Task: estimate the r²SCAN+rVV10 shifted to the HSE06 gap result for KHg(CN)$_{2}$Cl·H$_{2}$O (Pnma).
Answer: refractive index extrapolated to infinite wavelength 1.70, clamped-ion dielectric permittivity ε(∞) 2.89, index of refraction at 589 nm 1.73, optical anisotropy Δn in the long-wavelength limit 0.154, birefringence at 589 nm 0.150 and V-number 30